Computed values

[SCAN] TaNb3BC3 [Cm] (remark: doubtful: it includes the strain energy of another functional's geometry): energy of mixing from TaNb3B4 and TaNb3C4 in the Cm structure = 486.8 meV/atom
[DFT-HSE06] TaNb3B2C2 [Cm] (remark: doubtful: the cell and its end members may not have kept one structure): energy of mixing from TaNb3B4 and TaNb3C4 in the Cm structure = 395.2 meV/atom